{"compound": "GdBaO2", "space_group": "R-3m, #166", "method": "DFT-PBEsol", "DOS within ~0.2 eV of EF [states/eV per atom]": 0.368, "mean magnitude of the group velocity on the Fermi surface [10⁵ m/s]": 5.110, "spin polarization near EF [%]": -29.03, "G_Hill [GPa]": 65.63, "polycrystalline Young's modulus (Hill) [GPa]": 163.8, "stiffness matrix element C11 [GPa]": 200.8}
{"compound": "(100) Pt4BaSi4 surface", "space_group": "I4/m, #87", "system": "thickness t = 12.7 Å", "method": "r2SCAN+SOC", "E_vac − EF [eV]": 4.24}
{"compound": "PdCoGe4", "space_group": "R-3m, #166", "system": "Ga dopant on a Co site, 1-in-4 replacement", "method": "DFT-PBEsol", "substitution energy E_sub [eV]": 1.40}
{"compound": "(11-20) Ni3PdGeSi surface", "space_group": "P3m1, #156", "system": "thickness t = 7.9 Å", "method": "DFT-PBEsol", "γ_surf [J/m^2]": 1.64}